C5MoTa4 [I4/m, #87]
functional: r²SCAN
elastic shear modulus: 215 GPa
modulus of elasticity: 532 GPa

BaF4MoO2 [P1, #1]
functional: r²SCAN
energy gain upon hole self-trapping: 1.22 eV
self-trapped hole level depth: 3.06 eV

AsB4P3 [P3m1, #156]
functional: r2SCAN+rVV10
crystal density: 3.62 g/cm^3
ΔE vs. competing phases: 32 meV per atom
E_coh: 5.23 eV per atom

BeGeLi2S4 [Pmn21, #31]
functional: HSEsol
theoretical minimum direct band gap: 3.15 eV
crystal density: 2.59 g/cm^3
ΔE vs. competing phases: 22 meV per atom

BaTe2 [I4/mcm, #140]
functional: r2SCAN+rVV10
formation energy per atom: -1.43 eV per atom

As4CsRu4Sr [P4/nmm, #129]
functional: r²SCAN
formation energy per atom: -0.63 eV per atom

NiPSc [Pnma, #62]
functional: r²SCAN
total magnetic moment per atom: 0.00 μB per atom

CsGaSb4Se12Si2 [Cc, #9]
functional: r2SCAN+rVV10
crystal density: 4.79 g/cm^3
ΔE vs. competing phases: 24 meV per atom
E_coh: 3.36 eV per atom